First-principles data

- Al<sub>2</sub>Mo<sub>3</sub>W<sub>3</sub>(10-10) surface [R32, no. 155], 10.1 Å film: HSE06 work function φ 4.4 eV
- Cd<sub>2</sub>MgS<sub>5</sub>Zn<sub>2</sub>(010) surface [Imm2, no. 44], 7.9 Å film: PET-OMAD-S (machine-learned potential) γ<sub>surf</sub> 0.5 J/m2
- GaInSSe(100) surface [Pmn2<sub>1</sub>, no. 31], 3.9 Å film: LDA ionization potential (IP) 5.6 eV
- B<sub>6</sub>HfSc<sub>2</sub> [P6/mmm, no. 191], Hf<sub>Sc</sub><sup>0</sup> defect, 27-atom cell: rMS-RPBEl near-Fermi-level density of states (DOS, window half-width ≈ 0.4 eV) 0.218 states/eV per atom
- Ti5NiGa4 [P4/mmm], (110) surface, 7.8 Å film: HSE06 (remark: doubtful: it includes the strain energy of another functional's geometry) γ<sub>surf</sub> 1.7 J/m2
- Ge<sub>9</sub>Si<sub>2</sub>Sn<sub>5</sub> [Cm, no. 8], V<sub>Sn</sub><sup>0</sup> defect (site 2 of 5), 48-atom cell, from the pure elements: GAM (remark: doubtful: it includes the strain energy of another functional's geometry) E<sub>f</sub> -1.1 eV
- AlNbTiW(110) surface [P4mm, no. 99], 11.5 Å film: rev-vdW-DF2 work function φ 4.9 eV
- KO<sub>3</sub>Zr [C2/m, no. 12]: PBEsol (remark: doubtful: two programs disagree under PBEsol) hole eff. mass (directional harmonic avg.) 2.693 m0
- cubic GeMg<sub>2</sub>, Mg<sub>Ge</sub><sup>0</sup> defect, 24-atom cell: LDA calculated E<sub>gap</sub> (HOMO-LUMO) 0.000 eV
- CdMg<sub>4</sub>O<sub>6</sub>Zn [Pm, no. 6]: r²SCAN (remark: doubtful: it includes the strain energy of another functional's geometry) mixing energy relative to Mg<sub>2</sub>ZnO<sub>3</sub> and Mg<sub>2</sub>CdO<sub>3</sub> in the P2/m structure 1.817 meV per atom
- YGa3 [Pm-3m]: PBEsol (remark: doubtful) near-Fermi-level density of states (DOS, window half-width ≈ 0.4 eV) 0.348 states/eV per atom
- Zn2Sn2As3Sb [P1]: r2SCANh calculated energy band gap 0.6 eV